When Li2CaSiSe4 (I-42m) is calculated with DFT-r2SCAN, the net magnetic moment is 0.0 μB per atom.
We ran DFT-PBE on PdPtBe$_2$(1 1 1) surface (No. 225) and found that its surface energy is 1.8 J/m².
We ran r2SCAN on WS2, doped with 10^20.7 cm⁻³ Nb, grown at 1100 °C with anion share 0.7 (remark: an upper limit) and found that its log10 of the compensating charge per cm³ is 12.
When PrYMg4 (P4/nmm) is calculated with DFT-r2SCAN, the density is 3.43 g/cm³, the energy above competing phases is 8 meV/atom and the states at Fermi level is 0.45 per eV per atom.
We ran r2SCAN+rVV10 on NaAlF$_4$ (sodium tetrafluoroaluminate) (No. 63) and found that its formation energy is -3.6 eV per atom.
We ran r2SCAN on Mg- and Ge-doped GaN (N_Mg = 10^18 cm⁻³, N_Ge = 10^16.75 cm⁻³, T$_{growth}$ = 700 °C, anion share = 1) and found that its Fermi level at 300 K is 0.178 eV and its acceptor level is 0.218 eV.
We ran DFT-r2SCAN on LaInO$_3$ (lanthanum indate) (No. 74) and found that its theoretical least direct gap is 3.41 eV.
We ran DFT-r2SCAN on Nb$_5$Sn$_3$Ge (No. 193) and found that its density is 8.81 g/cm³, its energy above competing phases is 46 meV/atom, its cohesive energy is 5.34 eV/atom and its states at Fermi level is 0.61 per eV per atom.